DFT results

optPBE-vdW gives orthorhombic TaW₃Ni₂ [No. 65] an electronic density of states near the Fermi level (within about 0.2 eV) of 0.697 states/eV per atom.

LDA gives MgTiZn [P4/nmm] (on the lattice of MgHfZn) an electronic density of states near the Fermi level (within about 0.2 eV) of 0.796 states/eV per atom.

HSE06 gives hexagonal MnPdP [No. 189] (parallel magnetic moments) an electronic density of states near the Fermi level (within about 0.2 eV) of 0.202 states/eV per atom, a spin polarization near the Fermi level of 57.25 % and a largest atomic spin magnetic moment of 3.986 μB.

HSE03 predicts that tetragonal BaSr₃Pd [No. 107] has an electronic density of states near the Fermi level (within about 0.2 eV) of 0.678 states/eV per atom, a G_Hill of 9.63 GPa, a Hill-averaged Young's modulus of 23.57 GPa, an elastic stiffness constant C11 of 31.46 GPa, an elastic stiffness constant C12 of 9.62 GPa and an elastic stiffness constant C13 of 7.21 GPa.

optB86b-vdW gives HfZr3Sb2As2 [P3m1] (remark: doubtful) an electronic density of states near the Fermi level (within about 0.2 eV) of 0.256 states/eV per atom.

BEEF-vdW predicts that cubic UCoSb [No. 216] (remark: doubtful) has an electronic density of states near the Fermi level (within about 0.2 eV) of 2.032 states/eV per atom, an avg. Fermi velocity vF of 0.567 10⁵ m/s, a spin polarization near the Fermi level of 99.07 %, a G_Hill of 44.13 GPa, a Hill-averaged Young's modulus of 115.5 GPa and an elastic stiffness constant C11 of 206.3 GPa.

PBEsol predicts that tetragonal Au₈Ag [No. 139] (+1% [110] uniaxial strain, lateral dimensions fixed) (remark: doubtful) has an electronic density of states near the Fermi level (within about 0.2 eV) of 0.253 states/eV per atom.

MS-PBEl predicts that D022 TaPd₃ [No. 139] (biaxial ε∥ = -0.5%, (110) plane) has an electronic density of states near the Fermi level (within about 0.2 eV) of 0.340 states/eV per atom and an avg. Fermi velocity vF of 5.462 10⁵ m/s.